Task: estimate the r²SCAN+rVV10 in VASP result for a lone In adatom on an octahedrally coordinated (1T) HfS2 monolayer (remark: this method missed its lab check on barriers; may depend on the cell and k-mesh).
Answer: hopping barrier along the easiest diffusion direction 0.107 eV

Task: estimate the r²SCAN+rVV10 result for a C atom (in C9H17N2Zr; bonded to H, 2 C and Zr; one of 5 alike) of the adsorbed product of the step N-H* + ZrCp(NMe2)3 → N-Zr(C5H5)(NMe2)2* + HNMe2 on AlN(10-10), with one NH2 on each top Al and one H on each top N (coverage 1.08 per nm²) (remark: the product may have lower forms).
Answer: length of the C–H bond 1.08 Å, d(C–C) 1.41 Å, length of the C–Zr bond 2.62 Å and perpendicular height above the outermost heavy atom of the adsorbate-free substrate 3.5 Å

Q: What does HSE06 hybrid DFT give for P on Si's site with added H near the interface of SiO2 on Si(001) (2.7 Å into the Si from interface 1) (remark: one site in one model; its depth differs with its charge; this method missed its lab check)?
A: The isotropic Si-29 hyperfine coupling constant of the atom with the largest spin density, charge state +1 is -395.4 MHz.

Q: What does rev-vdW-DF2//r²SCAN+rVV10 give for the etch reaction CuCl2(s) + iPrOH(g) → CuCl(OiPr)(g) + HCl(g) of CuCl2 (bulk) in C2/m (remark: only r2SCAN+rVV10 has a lab check's verdict)?
A: The overall ΔE per removed atom is 2.01 eV.

Q: What does RPBE give for a C dangling bond (backed by three Si, a C adatom on the hollow site) near the interface of SiO2 on the polar faces of 4H-SiC (model 4) (0.5 Å into the amorphous SiO2 from interface 1, the Si face, (0001), of 4H-SiC against SiO2, total charge 0, reaction: C• + H2 → C-H + H) (remark: one path at one site in one model; the same calculation in HSE06 missed its lab check)?
A: The ΔE of reaction, isolated reactants to isolated products is 0.14 eV.

Q: What does r2SCAN meta-GGA give for TaAl3 (tantalum trialuminide) in I4/mmm, tetragonal (D022 structure, in shear on (001) along [010], other stresses relaxed) (remark: past the first instability in r2SCAN)?
A: The true shear stress τ at γ = 24.5% is 19.1 GPa, the true shear stress τ at γ = 28% is 19.7 GPa, the true shear stress τ at γ = 30% is 19.8 GPa, the true shear stress τ at γ = 31.5% is 19.7 GPa and the true shear stress τ at γ = 33.2% is 19.4 GPa.

Task: estimate the rev-vdW-DF2 result for the reaction Si(CH3)3(OC(CH3)(CHC(CH3)(O)))* → acac* + Si(CH3)3* on Pt(111) (acac: acetylacetonate).
Answer: O-Si bond length in the transition state (breaking bond) 2.10 Å, ν_imag of the transition state (magnitude, slab frozen) 123 cm^-1, transition-state net Bader charge of the adsorbate 0.08 e and zero-point energy correction to the forward activation energy -0.02 eV

Q: What does transition-state theory on HSE06-D3(BJ)//r²SCAN+rVV10 give for the etch step (*N)2SiF2 + CF4(g) → (*N)SiF3 + *N(CF3) (CF4 breaking the Si-N back bond; once the site has reacted with 1 HF; the site also has a dative bond to *NH2) on (0001) face of beta-Si3N4 bearing 6.0 fluorine atoms and 6.0 NH groups per square nanometer (1.50 nm² cell) (remark: r2SCAN+rVV10 missed its lab check on barriers)?
A: The log10 of the reaction rate per free site in s⁻¹ from the gas phase at 1 Torr and 25 °C is -60.0, the log10 of the reaction rate per free site in s⁻¹ from the gas phase at 1 Torr and 250 °C is -33.7, the log10 of the reaction rate per free site in s⁻¹ from the gas phase at 1 Torr and 600 °C is -19.5 and the log10 of the rate constant in s⁻¹ for reaction from the adsorbed state at 25 °C is -51.6.